Computed values

Compound & Space group & Theory & Result & experiment \\
\hline
Rb2KNiF6 & I4/mmm & r2SCAN+U shifted to the HSE06 gap & static index of refraction (electronic only) 1.50; ε$_∞$ 2.26; refractive index at 589 nm 1.52; static electronic birefringence 0.040; Δn at 589 nm 0.040; Abbe number V$_d$ 33 & - \\
Mg3Ni3MnO8 & R-3m & r2SCAN+U shifted to the HSE06 gap & static index of refraction (electronic only) 2.00; ε$_∞$ 3.98; refractive index at 589 nm 2.05; static electronic birefringence 0.028; Δn at 589 nm 0.030; Abbe number V$_d$ 25 & - \\
Tl3BiSc2Se6 & C2/m & r2SCAN shifted to the HSE06 gap with spin–orbit coupling & static index of refraction (electronic only) 3.35; ε$_∞$ 11.2; refractive index at 589 nm 4.24; static electronic birefringence 0.137; Δn at 589 nm 0.163; photon energy hν at the 1 per micron onset of direct absorption 1.59 eV & - \\
rhodochrosite (manganese carbonate) & - & r2SCAN+U shifted to the HSE06 gap & static index of refraction (electronic only) 1.75; ε$_∞$ 3.06; refractive index at 589 nm 1.77; static electronic birefringence 0.201; Δn at 589 nm 0.214; Abbe number V$_d$ 47 & refractive index = 1.738 (calcite type, geometric mean of ordinary (twice) and extraordinary indices), size of the birefringence = 0.22 (rhodochrosite, at 589 nm) \\
RuSbS & P2$_1$/c, no. 14 & r2SCAN shifted to the HSE06 gap & static index of refraction (electronic only) 4.03; ε$_∞$ 16.2; refractive index at 589 nm 4.78; static electronic birefringence 0.111; Δn at 589 nm 0.435; photon energy hν at the 1 per micron onset of direct absorption 1.76 eV & - \\
C8H8N6O3 & P-1 & r2SCAN+rVV10 shifted to the HSE06 gap & static index of refraction (electronic only) 1.85; ε$_∞$ 3.41; refractive index at 589 nm 1.93; static electronic birefringence 0.623; Δn at 589 nm 0.756; Abbe number V$_d$ 13 & - \\
C$_9$H$_{21}$Cl$_2$N$_3$OPt & P-1, no. 2 & r2SCAN+rVV10 shifted to the HSE06 gap & static index of refraction (electronic only) 1.69; ε$_∞$ 2.85; refractive index at 589 nm 1.71; static electronic birefringence 0.097; Δn at 589 nm 0.104; Abbe number V$_d$ 44 & - \\
NbVS$_4$ & Pm, no. 6 & r2SCAN+rVV10 shifted to the HSE06 gap & static index of refraction (electronic only) 3.71; ε$_∞$ 13.8; refractive index at 589 nm 3.21; static electronic birefringence 0.678; Δn at 589 nm 0.743; photon energy hν at the 1 per micron onset of direct absorption 1.04 eV & - \\
Li$_2$HfTiIr$_2$Sn$_2$ & P-4m2, no. 115 & r2SCAN shifted to the HSE06 gap & static index of refraction (electronic only) 3.88; ε$_∞$ 15.0; refractive index at 589 nm 4.93; static electronic birefringence 0.018; Δn at 589 nm 0.197; photon energy hν at the 1 per micron onset of direct absorption 2.16 eV & - \\
KPuO$_2$(AsO$_4$) & P-1, no. 2 & r2SCAN shifted to the HSE06 gap & static index of refraction (electronic only) 1.73; ε$_∞$ 3.01; refractive index at 589 nm 1.77; static electronic birefringence 0.088; Δn at 589 nm 0.077; Abbe number V$_d$ 25 & - \\
Rb$_3$Tl$_3$HgF$_8$ & R-3m, no. 166 & r2SCAN shifted to the HSE06 gap & static index of refraction (electronic only) 1.67; ε$_∞$ 2.79; refractive index at 589 nm 1.70; static electronic birefringence 0.006; Δn at 589 nm 0.007; Abbe number V$_d$ 28 & - \\
InCl$_5$ & P2/m, no. 10 & r2SCAN+rVV10 shifted to the HSE06 gap & static index of refraction (electronic only) 1.81; ε$_∞$ 3.27; refractive index at 589 nm 1.85; static electronic birefringence 0.159; Δn at 589 nm 0.171; Abbe number V$_d$ 25 & - \\
MgCdTe$_2$ & Pmn2$_1$, no. 31 & r2SCAN+rVV10 shifted to the HSE06 gap & static index of refraction (electronic only) 2.45; ε$_∞$ 6.01; refractive index at 589 nm 2.68; static electronic birefringence 0.011; Δn at 589 nm 0.020; photon energy hν at the 1 per micron onset of direct absorption 2.44 eV & - \\
BaCe$_2$CoS$_5$ & I4/mcm, no. 140 & r2SCAN shifted to the HSE06 gap & static index of refraction (electronic only) 2.48; ε$_∞$ 6.15; refractive index at 589 nm 2.76; static electronic birefringence 0.087; Δn at 589 nm 0.326; photon energy hν at the 1 per micron onset of direct absorption 2.32 eV & - \\
K2Hg(NO3)2 & C2/m & r2SCAN shifted to the HSE06 gap & static index of refraction (electronic only) 1.62; ε$_∞$ 2.61; refractive index at 589 nm 1.65; static electronic birefringence 0.217; Δn at 589 nm 0.244; Abbe number V$_d$ 23 & - \\
PbMg(CO$_3$)$_2$ & R-3, no. 148 & r2SCAN shifted to the HSE06 gap & static index of refraction (electronic only) 1.82; ε$_∞$ 3.31; refractive index at 589 nm 1.85; static electronic birefringence 0.186; Δn at 589 nm 0.198; Abbe number V$_d$ 38 & - \\
C12H11Br2NO4 & P-1 & r2SCAN+rVV10 shifted to the HSE06 gap & static index of refraction (electronic only) 1.74; ε$_∞$ 3.03; refractive index at 589 nm 1.78; static electronic birefringence 0.279; Δn at 589 nm 0.312; Abbe number V$_d$ 26 & - \\
C$_{14}$H$_9$F$_3$N$_4$O & P-1, no. 2 & r2SCAN+rVV10 shifted to the HSE06 gap & static index of refraction (electronic only) 1.82; ε$_∞$ 3.33; refractive index at 589 nm 1.90; static electronic birefringence 0.597; Δn at 589 nm 0.711; Abbe number V$_d$ 13 & - \\
WMoSe3S & P3m1 & r2SCAN+rVV10 shifted to the HSE06 gap & static index of refraction (electronic only) 3.55; ε$_∞$ 12.6; refractive index at 589 nm 4.47; static electronic birefringence 0.746; Δn at 589 nm 1.558; photon energy hν at the 1 per micron onset of direct absorption 1.69 eV & - \\
Tl$_2$Ca$_3$Cl$_8$ & C2/m, no. 12 & r2SCAN+rVV10 shifted to the HSE06 gap & static index of refraction (electronic only) 1.73; ε$_∞$ 3.01; refractive index at 589 nm 1.77; static electronic birefringence 0.017; Δn at 589 nm 0.019; Abbe number V$_d$ 32 & - \\
KSbCl4 & C2/c & r2SCAN+rVV10 shifted to the HSE06 gap & static index of refraction (electronic only) 1.90; ε$_∞$ 3.59; refractive index at 589 nm 1.96; static electronic birefringence 0.168; Δn at 589 nm 0.202; Abbe number V$_d$ 19 & - \\
Ba4Mn3TiO12 & R-3m & r2SCAN+U shifted to the HSE06 gap & static index of refraction (electronic only) 2.28; ε$_∞$ 5.20; refractive index at 589 nm 2.39; static electronic birefringence 0.099; Δn at 589 nm 0.119; Abbe number V$_d$ 16 & - \\
C$_7$H$_2$BrCl$_2$N & P2$_1$/c, no. 14 & r2SCAN+rVV10 shifted to the HSE06 gap & static index of refraction (electronic only) 1.88; ε$_∞$ 3.54; refractive index at 589 nm 1.95; static electronic birefringence 0.448; Δn at 589 nm 0.518; Abbe number V$_d$ 17 & - \\
KBePaS4 & P21/m & r2SCAN shifted to the HSE06 gap & static index of refraction (electronic only) 2.54; ε$_∞$ 6.46; refractive index at 589 nm 3.11; static electronic birefringence 0.274; Δn at 589 nm 1.080; photon energy hν at the 1 per micron onset of direct absorption 1.93 eV & - \\